| Crystal | Symmetry | Case | Theory | Remark | Result |
|---|---|---|---|---|---|
| C16 Al2Cu | - | neutral vacancy on the copper sublattice (VCu), 24-atom supercell | PBEsol | - | average outward displacement of the defect's nearest neighbors -0.052 Å; maximum change in position of a host atom 0.080 Å |
| PbCdSSe | R3m | - | vdW-DF-cx | doubtful: it includes the strain energy of another functional's geometry | formation energy from the elements -0.64 eV atom⁻¹ |
| Cs2CdF4 | I4/mmm | - | SevenNet-l3i5 (machine-learned potential) | - | bulk modulus B 31 GPa |
| ordered W0.5Mo0.5Te2 | P21/m | antimony-on-tellurium substitution (SbTe) (site 1 of 4), with 6.25% antimony | PBE+D3(BJ) | - | unit-cell parameter a 6.302 Å; unit-cell parameter b 3.471 Å; lattice parameter c 13.21 Å; average nearest-neighbor distance at the 3-coordinate dopant site 2.752 Å; per-atom volume change ΔV/V0 -1.161 % |
| GeSi3 | R3 | Ga substituting for Ge (site 2 of 3), 1 in 6 | SCAN | doubtful: it includes the strain energy of another functional's geometry | energy of substitution 0.57 eV |
| ordered Cd0.8Hg0.2Te | Imm2 | - | PBEsol | without LO-TO splitting | highest-frequency Γ mode without LO–TO splitting 154 cm^-1 |
| Nb6InPb | Pm-3 | - | MS2 | - | DOS within ~0.4 eV of EF 1.225 states/eV per atom |
| RuPtGeSi | P21 | - | PBE | without LO-TO splitting | highest-frequency Γ mode without LO–TO splitting 333 cm^-1 |
| In2AlP2Sb(1 0 0) surface | Imm2 | t_film = 4.2 Å | HSE06@PBE | - | ionisation energy 5.47 eV |
| ScCl3 | R-3 | nanosheet, 2 ML | PBE+D3(BJ) | - | ⟨dNN⟩ 2.493 Å; vertical height h between the lowest and highest atoms 8.776 Å; mean spacing of neighbouring layers 5.929 Å |
| TaNbN2 | Imm2 | neutral Nb vacancy, 32-atom cell, from the pure elements | r2SCAN | doubtful: it includes the strain energy of another functional's geometry | ΔEf 3.50 eV |
| fergusonite LaNbO4(0 1 0) surface | - | t_film = 11.4 Å | PBEsol | - | surface energy σ 1.00 J/m^2 |
| L10 PdPt(1 1 0) surface | P4/mmm | t_film = 5.8 Å | r2SCAN | - | E_vac − EF 5.35 eV |
| willemite-II Si3N4 | - | oxygen-on-nitrogen substitution (ON), 1 out of 16 | PBE | - | unit-cell parameter a 6.509 Å; average nearest-neighbor distance at the 3-coordinate dopant site 1.836 Å; per-atom volume change ΔV/V0 0.954 % |
| AuZnGa | P31m | Cu substituting for Au (next to 6 Ga and 3 Zn), 1 in 9 | optB88-vdW | doubtful: it includes the strain energy of another functional's geometry | energy of substitution 0.35 eV |
| Ga4Al2SbAs5 | Cm | - | r2SCAN | doubtful: it includes the strain energy of another functional's geometry | formation energy from the elements -0.45 eV atom⁻¹ |